First-principles data

Crystal, Symmetry, Method, Electron effective mass m* [mₑ]
CsRbSnF6, P3m1, optB88-vdW, 0.67